compound; symmetry; system; method; remark; result
W3Ag2Ni; P4/mmm, #123; on the lattice of W3Ir2Ni; r2SCAN meta-GGA; -; "D(E) averaged from about 0.2 eV below to about 0.2 eV above EF 0.947 states/eV per atom; VRH shear modulus G 88.37 GPa; Hill-averaged Young's modulus 241.0 GPa; elastic modulus C11 381.1 GPa; elastic modulus C12 218.1 GPa; elastic modulus C13 271.1 GPa"
MAX-phase Ti2GaN; -; +0.8% uniaxial strain along [1-100]; HISS+SOC; -; D(E) averaged from about 0.2 eV below to about 0.2 eV above EF 0.321 states/eV per atom
La2Zn5In3; P-4m2, #115; -; r²SCAN+SOC; doubtful; D(E) averaged from about 0.2 eV below to about 0.2 eV above EF 0.317 states/eV per atom
TaW2S4Se2; P3m1, #156; +2.25% biaxial strain in the (0001) plane, other dimensions held; rev-vdW-DF2; -; "D(E) averaged from about 0.2 eV below to about 0.2 eV above EF 0.292 states/eV per atom; E(ε) − E(0) 14.42 meV/atom; avg. in-plane stress (+ = tension) 5.189 GPa"
NbMoInC; P-3m1; -; r²SCAN+SOC; -; D(E) averaged from about 0.2 eV below to about 0.2 eV above EF 0.503 states/eV per atom
Hf5Fe4Cu; P4/mmm, #123; -; r2SCAN meta-GGA; -; D(E) averaged from about 0.2 eV below to about 0.2 eV above EF 0.334 states/eV per atom
BaTiP2; R-3m; -; HSE06 hybrid DFT; -; D(E) averaged from about 0.2 eV below to about 0.2 eV above EF 0.140 states/eV per atom
Si2C3; Imm2; at 1 GPa; optB88-vdW; -; D(E) averaged from about 0.2 eV below to about 0.2 eV above EF 0.134 states/eV per atom